Simulation summary

| crystal | space group | system | method | result |
|---|---|---|---|---|
| gallium tantalate | Pbcn, no. 60 | - | PBEsol | reciprocal of the direction-averaged inverse hole effective mass 1.628 m_0; modulus of rigidity (Hill average) 116.3 GPa; modulus of elasticity (Hill average) 300.5 GPa; ν_VRH 0.291; polycrystalline longitudinal sound velocity 6.924 km s⁻¹ |
| MoNb₂V | F-43m, no. 216 | Hf substituting for vanadium, 1 in 8 | PBEsol | density of electronic states g(E) within roughly 0.4 eV on either side of the Fermi level 1.204 states/eV per atom |
| IrO₁₂RhY₅ | C2, no. 5 | - | SevenNet-0 (machine-learned potential) | modulus of rigidity (Hill average) 51.77 GPa; modulus of elasticity (Hill average) 138.3 GPa; highest zone-center phonon frequency of the computed cell 598.6 cm⁻¹; ΔE_mix vs. C2/m Y₅Ir₂O₁₂ and C2/m Y₅Rh₂O₁₂ -11.18 meV/atom; ν_VRH 0.336; polycrystalline longitudinal sound velocity 5.896 km s⁻¹ |
| NbRhSi | Pnma, no. 62 | neutral Si on the Rh site, 24-atom cell | PBEsol | density of electronic states g(E) within roughly 0.4 eV on either side of the Fermi level 0.480 states/eV per atom |